Ta4MoWO12 [C2/m]
functional: HSE06
net magnetization: 0.22 μB per atom

tetragonal Hf3Sb [I-4, tetragonal], (110) surface plane, 15.7 Å slab
functional: PBEsol
density of states within about 0.2 eV of the Fermi energy: 0.870 states/eV per atom

hexagonal La5Sn3I [P6_3/mcm, hexagonal], Te dopant on an I site (TeI), sublattice concentration 1/4
functional: PET-MAD-S 1.6 (machine-learned potential)
substitution energy: -0.53 eV

tetragonal Ta3Nb4Rh [P4/mmm, tetragonal], (110) surface plane, 11.5 Å slab
functional: r²SCAN
density of states within about 0.2 eV of the Fermi energy: 1.091 states/eV per atom

tetragonal YScN2 [I4_1/amd, tetragonal], (001) surface plane, 11.6 Å slab
functional: PBEsol
remark: doubtful: the gap is so narrow that the bands may be crossed or inverted
calculated direct band gap: 0.026 eV

orthorhombic SrCaMgPSb [Cmc2_1, orthorhombic]
functional: SevenNet-l3i5 (machine-learned potential)
mean atomic volume: 28.7 Å^3/atom

orthorhombic Y2GeSb [Cmcm, orthorhombic]
functional: r²SCAN
mean atomic volume: 26.4 Å^3/atom

orthorhombic Ti2NbSn [Cmcm, orthorhombic]
functional: HSE06
density of states within about 0.2 eV of the Fermi energy: 0.586 states/eV per atom

hexagonal SrRuGe3 [P6_3/mmc, hexagonal]
functional: PET-OMat-S (machine-learned potential)
bulk modulus K: 89 GPa

TiAu, (100)-oriented film, thickness of about 14 Å, with substitution of the outermost Au by Cu
functional: HSE06
calculated Eg: 0.00 eV

orthorhombic CaScHf2N4 [Imma, orthorhombic], (110) surface plane, 4.6 Å slab
functional: HSE06
remark: doubtful: it includes the strain energy of another functional's geometry
γ_surf: 1.27 J/m^2

Nb3CN2 [P21], (110) surface, 8.8 Å film
functional: TASK
vacuum work function: 3.18 eV